Q: What does DFT (r2SCAN) give for interstitial O in amorphous In-Zn oxide (In:Zn = 1:3) (mean over sites, Fermi level at the conduction band minimum, against ½O2) (remark: a learned potential made the glass; not checked against measurements, and a related check on crystals missed)?
A: The formation energy (charge -2) is -0.21 eV.

Task: estimate the hybrid DFT (HSE06) result for Hf on Pb's site in galena (PbS) (space group Fm-3m) (remark: a further charge may be stable; this method missed its lab check).
Answer: highest stable charge 2 e and lowest stable charge 0.00 e

Task: estimate the RPBE result for BeO (space group P63mc) (wurtzite structure, in tension along [0001], other stresses relaxed).
Answer: true tensile stress (at 1% tensile strain) 4.10 GPa, true tensile stress (at 2.5% tensile strain) 9.92 GPa, true tensile stress (at 5% tensile strain) 18.4 GPa, true tensile stress (at 7.5% tensile strain) 24.5 GPa, true tensile stress (at 8.8% tensile strain) 25.5 GPa and true tensile stress (at 9.4% tensile strain) 25.8 GPa

Q: What does r2SCAN on HSE06 geometries give for a Sn-on-Hf substitution adjacent to a W-on-Hf substitution in baddeleyite-type HfO2 (charge +1, spin 1/2, about C1 symmetry, nucleus: O with 1 W at 1.93 Å and 2 Hf at 2.17 Å, 1.93 Å from the atom with the most spin) (remark: the sign means little, as η is near 1)?
A: The quadrupole coupling eQVzz/h of ¹⁷O is 2.51 MHz.

Q: What does G0W0@ωB97X-D3(BJ)//ωB97X-D3(BJ) give for gaseous SiF(OMe) (name: fluoro(methoxo)silicon)?
A: The binding energy of occupied level 7 (counted from the highest, with levels of like energy grouped) is 16.4 eV, the binding energy of occupied level 8 (counted from the highest, with levels of like energy grouped) is 17.1 eV and the binding energy of occupied level 9 (counted from the highest, with levels of like energy grouped) is 18.5 eV.

Q: What does r2SCAN + Landauer transport give for RuAl (CsCl structure) Σ3 (111)[1-10] STGB containing Sn substituted for Ru (3.24 solute atoms per nm²) (remark: this method missed its lab check on pure metals' clean boundaries; the solute hardly binds there; the solute's site lies off the boundary plane; may not be converged)?
A: The specific resistance added to the clean boundary's is 0.31 fΩ m², the specific resistance is 1.81 fΩ m², the mean electron reflection probability is 71.5 % and the Landauer conductance per area is 0.3953 ×10¹⁵ S/m².

Task: estimate the r2SCAN molecular dynamics result for one impact of a neutral 25 eV Ne atom on Cu(111) without adsorbates (incident along the normal, on a line that passes 0.71 Å from Cu at the top and 1.90 Å from Cu at the top, slab at 0 K, depths below the host's highest atom, negative above it) (remark: the pseudopotentials make the closest collision's repulsion too low; one trajectory, not a mean).
Answer: gain in potential energy (at 36.7 fs) 7.05 eV, gain in potential energy (at 44.2 fs) 6.79 eV, gain in potential energy (at 51.3 fs) 6.61 eV, gain in potential energy (at 65 fs) 8.29 eV, gain in potential energy (at 71.9 fs) 8.97 eV and gain in potential energy (at 114.7 fs) 10.66 eV

Task: estimate the r2SCAN+rVV10//rev-vdW-DF2 result for the reaction Pt(CH3)2(CO)2* → Pt(CH3)2(CO)* + CO* on Si-terminated PtSi(011) (axes b < a < c) precovered with 17.7 Pt per nm² (1.58 nm² cell) (remark: the same calculation in rev-vdW-DF2 missed its lab check on clean surfaces' barriers; an adsorbed state may be short-lived; it may split as it lands).
Answer: activation barrier from the adsorbed reactant 0.08 eV

Task: estimate the DFT (r2SCAN) result for an O atom (bonded to 1 In and 3 Ga; 3.53 Å from the defect) at an O vacancy (charge +2; the missing O was bonded to 1 In, 1 Ga and 1 Zn; nearest metals Ga at 2.4 Å, Zn at 2.6 Å, In at 2.6 Å, Ga at 2.8 Å and Ga at 2.9 Å) in amorphous In-Ga-Zn-O (In:Ga:Zn = 1:4:1) (remark: such values missed their lab check; a learned potential made the glass).
Answer: quadrupole coupling C_Q of ¹⁷O -1.46 MHz and field-gradient asymmetry η 0.77

Q: What does rev-vdW-DF2 give for SiH2Cl2 adsorbed on Si-terminated IrSi(011) (axes b < a < c) precovered with 2.5 CH2CHCH2 per nm² (1.57 nm² cell) (remark: this method missed its lab check on clean surfaces)?
A: The adsorption energy (negative if bound) is -0.37 eV.

Task: estimate the r2SCAN+rVV10 result for a free-standing (100) slab of nonpolar orthorhombic (Pbcn) ZrO2 with 6 cation layers (indexed on a 5.0 × 5.6 × 5.2 Å cell, with 1 × (O replaced by NH) on each face per 29 Å² cell) (remark: not checked against measurements; the Pbcn crystal isn't quite a minimum; it may have no barrier to the lower form; only metastable).
Answer: spacing between cation layers 1 and 2 (counted from the surface, mean of both faces) 2.252 Å, spacing between cation layers 2 and 3 (counted from the surface, mean of both faces) 2.593 Å and spacing between cation layers 3 and 4 (counted from the surface, mean of both faces) 2.409 Å

Task: estimate the DFT (PBEsol) result for the Pt–vacancy pair in hcp Co (in the lowest form on its migration path) (remark: a rival form or path lies close; the same calculation in RPBE missed its lab check).
Answer: lowest principal value of the elastic dipole (positive if it expands the crystal) 0.9 eV, middle principal value of the elastic dipole (positive if it expands the crystal) 4.1 eV and highest principal value of the elastic dipole (positive if it expands the crystal) 4.7 eV

Task: estimate the DFT (LDA) result for cubic zinc-blende GaN with 25% of the cations substituted by Be and 25% by Hf (stress-free, one quasi-random Ga24Be12Hf12N48 cell) (remark: not checked against measurements).
Answer: energy relative to the wurtzite phase 70.0 meV per formula unit

Task: estimate the transition-state theory on HSE06-D3(BJ)//r2SCAN+rVV10 with a CCSD(T) cluster correction result for the reaction O-SiF3* + H2O → O-SiF2(OH)* + HF (co-reactant's ligand exchange; following O-H* + SiF4 → O-SiF3* + HF; the grafted Si is bonded to one O of the surface) on α-cristobalite SiO2(101) surface with 4.9 single silanol groups/nm² (1.63 nm² cell) (remark: r2SCAN+rVV10 missed its lab check on barriers; a higher saddle may lie on the way).
Answer: log10 of the rate constant of crossing the barrier in s⁻¹ (from the adsorbed state, 300 °C) 2.6 and log10 of the rate constant of crossing the barrier in s⁻¹ (from the adsorbed state, 400 °C) 3.8

Task: estimate the HSE06 on r2SCAN geometries result for an O atom (bonded to 3 In and 1 Zn at 2.00 to 2.23 Å) in amorphous InZnO_x (In/Zn = 5/1) (defect-free, quenched sample 3) (remark: such values missed their lab check; a learned potential made the glass).
Answer: quadrupole coupling C_Q of ¹⁷O -3.14 MHz

Task: estimate the r2SCAN+rVV10 + transition-state theory with a kT/h prefactor result for an S vacancy near the interface of amorphous HfO2 on monolayer MoS2 (1.5 Å into the monolayer MoS2 from interface 2, total charge +1, reaction: H in the S vacancy → the vacancy + H on a nearby anion) (remark: one path at one site in one model; not checked against measurements).
Answer: log10 of the zero-point-corrected forward rate per second (at 125 °C) -8.4 and log10 of the zero-point-corrected forward rate per second (at 400 °C) 0.6

Q: What does hybrid DFT (HSE06) give for a Si vacancy near the interface of Si3N4 on Si(001) (1.2 Å into the Si from interface 1) (remark: one site in one model; includes a wider rearrangement of the stack; the carrier is trapped on other atoms nearby; its rebonding leaves an atom further out short of a bond; this method missed its lab check)?
A: The transition level above valence band of Si (0/-1) is 0.56 eV.

Q: What does r2SCAN+rVV10 give for layered hexagonal (held flat) AlN with Sr on 4.17% of the cation sites and Ti on 4.17% of the cation sites (stress-free, one quasi-random Al44Sr2Ti2N48 cell) (remark: not checked against measurements)?
A: The lattice constant a is 3.335 Å and the lattice constant c is 4.215 Å.

Q: What does HSE06-D3(BJ)//r2SCAN+rVV10 give for the reaction SbCl3(g) → SbCl2* + Cl* (dissociative adsorption; SbCl2 goes to the Ge rest atom and Cl to the Ge adatom) at an adatom and the nearest rest atom (bare Ge and bare Ge) on clean Ge(111)-(2×2) adatom reconstruction (1.66 nm² cell) (remark: not checked against measurements)?
A: The adsorption energy before reaction (negative if bound) is -1.05 eV and the reaction energy (from the separated reactants to the product) is -2.04 eV.

Task: estimate the hybrid DFT (HSE06) result for interstitial N near the interface of Si4O5N2 on Si(001) (1.5 Å into the Si from interface 2, bonded to 3 Si at charge +1, bonded to 2 Si at charge -1) (remark: one site in one model; includes a wider rearrangement of the stack; its rebonding leaves an atom further out short of a bond; the defect moves or rebonds away from this site; this method missed its lab check; includes rebonding).
Answer: vertical level above valence band of Si (charge 0 to +1) 0.09 eV, relaxation energy after the vertical transition (charge 0 to +1) 0.56 eV and mass-weighted displacement ΔQ between the charge states (+1/0) 9.7 amu^½ Å

Q: What does DD-r2SCAN give for Si on C's site next to interstitial O in 4H-SiC (space group P63mc) (on the quasi-cubic site of C, net spin 0 μB at charge +2 and 1 μB at charge +1, in a metastable form at charge +2) (remark: one charge is never the lowest (negative U))?
A: The mass-weighted displacement ΔQ between the charge states (+2/+1) is 3.67 amu^½ Å and the largest displacement of an atom between the charge states (+2/+1) is 0.45 Å.

Task: estimate the PBE0-D3(BJ) on r2SCAN+rVV10 geometries result for the reaction Ga-O + HBr → Ga-Br + H-O of one molecule with one Ga-O bond in non-crystalline InGaZnO4 (at one 2 Å bond picked for a low transition state, with the attacked Ga bonded to 5 O, and the leaving O to 2 Ga and 2 In at angles of 93°, 100° and 121° to the bond) (remark: a learned potential made the glass).
Answer: computed gap of the cell at Γ (before the molecule comes) 3.34 eV

Task: estimate the ωB97M-V//ωB97X-D3(BJ) result for the reactant complex (RC) of the protolysis In(CH3)3(g) + CH3CH2OH(g) → In(CH3CH2O)(CH3)2(g) + CH4(g) (singlet) (remark: not checked against measurements).
Answer: enthalpy at 298 K relative to the separated reactants -50.9 kJ/mol

Task: estimate the DD-PBE0 on HSE06 geometries result for a Li-on-Al substitution adjacent to a H interstitial defect in wurtzite AlN (space group #186) (charge +1, spin 1, about Cs symmetry, nucleus: N with 4 Al at 1.88 to 1.90 Å, 2.92 Å from the atom with the most spin, mean of 2 alike) (remark: the ground state is unsure).
Answer: isotropic ¹⁴N hyperfine coupling a 1.10 MHz, axial ¹⁴N hyperfine coupling b (A∥ = a + 2b) 1.11 MHz, quadrupole coupling eQVzz/h of ¹⁴N 0.14 MHz and net spin on the atom (in its Voronoi cell) 0.037 electrons

Task: estimate the r2SCAN+rVV10 result for the band of the rock of NH2 bonded to Si (mixed with the Si-N stretch of NH2 bonded to Si; motion of the slab's own bonds; the lower in wavenumber of 2 such; one mode per cell) at the reacting site after the step N-H* + HfBr4 → N-HfBr3* + HBr on β-Si3N4(0001) covered with NH2 (6.0 nm⁻²) and NH (6.0 nm⁻²) (1.5 nm² cell) (remark: such values missed their lab check in r2SCAN+rVV10; the product may have lower forms; less sure, as it couples to atoms that were held).
Answer: harmonic wavenumber 822 cm-1

Q: What does RPBE on r2SCAN+rVV10 geometries give for a shorted capacitor of wurtzite Al0.67Sc0.33N (0001) between Ru(0001) electrodes (10 cation planes thick, ordered alloy with zigzag chains of the rarer cation, hcp Ru strained to fit the film, abrupt single-domain model) (remark: the same calculation in r2SCAN+rVV10 missed its lab check; includes any change in the interface's bonding)?
A: The change in the electron barrier on polarization switching (pointing away from the electrode minus toward it) is -0.32 eV.

Task: estimate the DD-PBE0 on HSE06 geometries result for F on O's site next to Y on Al's site in α-Al2O3 (space group R-3c) (charge 0, spin 1/2, about C1 symmetry, nucleus: Al with 5 O at 1.78 to 2.11 Å, 2.73 Å from the atom with the most spin) (remark: this charge is never the stable one).
Answer: quadrupole coupling eQVzz/h of ²⁷Al -13.5 MHz and net spin on the atom (in its Voronoi cell) 0.303 electrons

Task: estimate the r2SCAN molecular dynamics result for the Ga recoil in cubic GaP (space group #216) (bonded to 4 P, 144-atom cell at 0 K, kicked about 3° off [110], 38° from pointing at a bonded neighbour, on a line that passes 0.2 Å from the Ga atom 3.9 Å ahead, one trajectory after a recoil of 14.3 eV).
Answer: distance of the struck atom from its site (at 59.74 fs) 2.52 Å, distance of the struck atom from its site (at 88.52 fs) 2.96 Å, distance of the struck atom from its site (at 131.21 fs) 3.40 Å, distance of the struck atom from its site (at 195.5 fs) 3.67 Å, distance of the struck atom from its site (at 289.42 fs) 3.76 Å and distance of the struck atom from its site (at 435.51 fs) 4.81 Å

Q: What does r2SCAN+rVV10 give for Ta(NtBu)(NEt2)3 adsorbed on bare Ti(0001) (coverage 0.64 per nm², reacted: split into TaC16H36N4 (on Ti) and 3 × H (on Ti), 4 C-H bonds opened and 1 Ta-H bond formed) (remark: this method missed its lab check; the slab's magnetism is unchecked; the slab's magnetism is probably much exaggerated; other products may be lower)?
A: The reactive adsorption energy from the gas (negative if exothermic) is -6.41 eV.

Q: What does r2SCAN+rVV10 on rescaled rev-vdW-DF2 geometries give for Ir in place of one Al atom 5.4 Å below the Al-terminated Al3Ti(110) surface (remark: the same calculation in rev-vdW-DF2 missed its lab check on pure metals)?
A: The substitution energy (Ir taken from solid Ir, Al returned to solid Al) is -0.50 eV.

Q: What does HSE06-D3(BJ)//r2SCAN+rVV10 give for the reaction Ga* + 3 F* + HCOOH(g) → GaF2(HCOO)(g) + HF(g) at the added Ga atom (originally bonded to 6 F) on GaF3(01-12) with a single GaF3 unit added (2.01 nm² cell) (remark: r2SCAN+rVV10 missed its lab check on which materials etch)?
A: The overall reaction energy per atom removed is 2.05 eV.

Task: estimate the hybrid DFT (HSE06) result for a Zn-on-Ge substitution in rutile GeO2 (net spin 2 μB at charge 0 and 1 μB at charge -1, in a metastable form at charge 0) (remark: from an extrapolated curve; such values missed their lab check).
Answer: relaxation energy (charge 0, from the geometry of charge -1) 0.87 eV and Huang Rhys factor (charge 0, from the geometry of charge -1) 19